{"formula": "Ti15InO32", "sg": "Amm2", "xc": "r2SCAN+U", "remark": "the magnetic order is undecided", "magnetic moment [μB per atom]": 0.02}
{"formula": "CeGdO3F", "sg": "Cmme", "xc": "r2SCAN", "magnetic moment [μB per atom]": 0.00}
{"formula": "VScSi", "sg": "P4/nmm", "xc": "r2SCAN", "remark": "the magnetic order is undecided", "magnetic moment [μB per atom]": 0.20}
{"formula": "Mo2Nb2O11", "sg": "P21/c", "xc": "r2SCAN", "magnetic moment [μB per atom]": 0.00}
{"formula": "CuSbTe", "sg": "Cm", "xc": "r2SCAN", "magnetic moment [μB per atom]": 0.00}
{"formula": "CsTaN2", "sg": "I-42d", "xc": "HSEsol", "magnetic moment [μB per atom]": 0.00}
{"formula": "Zn2Ta2Mo3N8", "sg": "Cmcm", "xc": "r2SCAN", "magnetic moment [μB per atom]": 0.00}
{"formula": "Ta7Li6N14", "sg": "R-3", "xc": "r2SCAN", "magnetic moment [μB per atom]": 0.00}
{"formula": "Ni5Si", "sg": "Cmmm", "xc": "r2SCAN", "magnetic moment [μB per atom]": 0.31}
{"formula": "pyrite FeS2", "sg": "Pa-3", "xc": "r2SCAN", "magnetic moment [μB per atom]": 0.00}
{"formula": "HfSi2O6", "sg": "C2/c", "xc": "r2SCAN", "magnetic moment [μB per atom]": 0.00}
{"formula": "ZnCuAgSiS4", "sg": "Pna21", "xc": "HSE06", "magnetic moment [μB per atom]": 0.00}
{"formula": "low-temperature lithium orthoarsenate", "xc": "r2SCAN+rVV10", "magnetic moment [μB per atom]": 0.00}
{"formula": "SnHfO4", "sg": "Cmmm", "xc": "r2SCAN", "magnetic moment [μB per atom]": 0.00}
{"formula": "Bi4MgS7", "sg": "P-3m1", "xc": "r2SCAN+rVV10", "magnetic moment [μB per atom]": 0.00}
{"formula": "Sc14AcTe15", "sg": "P63/mcm", "xc": "r2SCAN+rVV10", "magnetic moment [μB per atom]": 0.00}
{"formula": "Ti10Mg7N18", "sg": "C2", "xc": "r2SCAN", "magnetic moment [μB per atom]": 0.00}
{"formula": "ordered WTe1.5Se0.5", "sg": "Pm", "xc": "r2SCAN+rVV10", "magnetic moment [μB per atom]": 0.00}
{"formula": "ZnRu3", "sg": "P-3m1", "xc": "r2SCAN", "magnetic moment [μB per atom]": 0.00}
{"formula": "MoV", "sg": "Pm-3m", "xc": "r2SCAN", "magnetic moment [μB per atom]": 0.00}
{"formula": "GaCuLa2O6", "sg": "R-3", "xc": "r2SCAN", "magnetic moment [μB per atom]": 0.00}
{"formula": "vanadia", "sg": "I4/m", "xc": "r2SCAN+D4", "magnetic moment [μB per atom]": 0.00}
{"formula": "AlCu17P9", "sg": "I-4m2", "xc": "r2SCAN", "magnetic moment [μB per atom]": 0.00}
{"formula": "Ta4NiMg3Bi2La2Sr4O24", "sg": "P-1", "xc": "r2SCAN", "remark": "the magnetic order is undecided", "magnetic moment [μB per atom]": 0.05}
{"formula": "CaCo2Te3O8Cl2", "sg": "P21/c", "xc": "r2SCAN+U+rVV10", "magnetic moment [μB per atom]": 0.00}
{"formula": "Zn7Cd4Mg4GeSe16", "sg": "I-4", "xc": "r2SCAN", "magnetic moment [μB per atom]": 0.00}
{"formula": "IrFeSc4RbTe2", "sg": "P4/mmm", "xc": "r2SCAN", "magnetic moment [μB per atom]": 0.12}
{"formula": "Mg3AsN", "sg": "Imma", "xc": "r2SCAN", "magnetic moment [μB per atom]": 0.00}
{"formula": "Ra(NO3)2", "sg": "P21/m", "xc": "r2SCAN+rVV10", "magnetic moment [μB per atom]": 0.00}
{"formula": "NiCo3Si8", "sg": "P4/mmm", "xc": "r2SCAN", "magnetic moment [μB per atom]": 0.00}
{"formula": "TiWN2", "sg": "P63/mmc", "xc": "r2SCAN", "magnetic moment [μB per atom]": 0.00}
{"formula": "Ba3MgSi2O8", "sg": "P-3m1", "xc": "PBE0", "magnetic moment [μB per atom]": 0.00}